Simulation summary

isolated slab with 6 metal-atom layers built from bulk ferroelectric Pca21 Hf$_{0.5}$Zr$_{0.5}$O$_{2}$ in the (001) orientation, polar axis c, Hf and Zr in alternate planes, with 1 × (3 O replaced by 2 N) on each face per 26 Å² cell, faces named by its polarization as cut / r²SCAN+rVV10 (remark: not checked against measurements) / E(parent bulk) − E(monoclinic P21/c bulk): 39.3 meV per cation
a free-standing (112) film of 8 cation layers cut from tetragonal (P42/nmc) HfO2, indexed on a 3.6 × 3.6 × 5.2 Å cell, with 1 × (O replaced by 2 Cl) on each face per 36 Å² cell / r²SCAN+rVV10 (remark: not checked against measurements) / E(parent bulk) − E(monoclinic P21/c bulk): 127.8 meV per cation
isolated slab with 5 metal-atom layers built from bulk ferroelectric Pca21 ZrO$_{2}$ in the (111) orientation, peroxide-type oxygen adsorption on both sides, 4 O per side per 46 Å² cell, polar c-axis / r²SCAN on r²SCAN+rVV10 geometries (remark: not checked against measurements) / E(parent bulk) − E(monoclinic P21/c bulk): 50.0 meV per cation / vacuum level difference between the polar faces (positive minus negative): -1.22 eV